amorphous SiO2–La2O3–Al2O3 (57.1 mol% SiO2, 26.4 mol% La2O3, 16.4 mol% Al2O3) by r²SCAN+rVV10 (remark: a learned potential made the glass) => mass density (ρ) 4.25 g/cm^3
amorphous As28Ge8Se59S5 by r²SCAN+rVV10 (remark: a learned potential made the glass) => ⟨Z*⟩ of As 1.72 e, ⟨Z*⟩ of Ge 2.51 e, ⟨Z*⟩ of S -1.35 e, ⟨Z*⟩ of Se -1.04 e
amorphous Al40O60, Li at the Al position, site-averaged by HSE06 (remark: this method failed its lab check; a learned potential made the glass) => E(0/-) - E_VBM 1.64 eV, E_CBM - E(0/-) 3.82 eV, E(-/2-) - E_VBM 1.65 eV, E_CBM - E(-/2-) 3.81 eV, E(0/2-) - E_VBM 1.65 eV, E_CBM - E(0/2-) 3.82 eV
amorphous TiO2-ZrO2 (molar ratio 83:17) by r²SCAN+rVV10 (remark: a learned potential made the glass) => Cahill minimum lattice thermal conductivity at room temperature 1.2 W m⁻¹ K⁻¹, Cahill-Pohl minimum thermal conductivity at high temperature 1.5 W m⁻¹ K⁻¹, longitudinal sound velocity 6.40 km/s, transverse sound speed cT 3.42 km/s